DFT results

r²SCAN predicts that Y2Ni4InGe3 [P-4m2] has a cell volume per atom of 16.5 A^3/atom. r2SCAN+U gives Ba3CoMn2O9 [C2/m] a cell volume per atom of 12.9 A^3/atom. r²SCAN predicts that NiPt12Cu6 [R-3] has a cell volume per atom of 14.0 A^3/atom. r²SCAN predicts that LaRh3C [Pm-3m] has a cell volume per atom of 15.2 A^3/atom. r2SCAN+rVV10 gives thionyl dichloride (SOCl2) [P2_1/c] a cell volume per atom of 22.9 A^3/atom. r2SCAN+U gives Ba4SrFe3O12 [Im-3m] a cell volume per atom of 13.7 A^3/atom. r²SCAN gives CaTiIr2 [P4/mmm] a cell volume per atom of 17.1 A^3/atom. r2SCAN+rVV10 gives TlYBr4 [C2/m] a cell volume per atom of 34.7 A^3/atom.